DFT results

An O atom (bonded to 2 In and 2 Zn; 3.80 Å from the defect) at interstitial H (charge +1; as a hydroxyl; nearest metals Ga at 2.6 Å, In at 2.6 Å, Zn at 2.6 Å, Zn at 2.9 Å and Ga at 3.2 Å) in amorphous form of InGaZnO4 was studied in HSE06 on r2SCAN geometries (remark: such values missed their lab check; a learned potential made the glass; includes a lasting rearrangement of the glass), where its quadrupole coupling C_Q of ¹⁷O equals -3.13 MHz.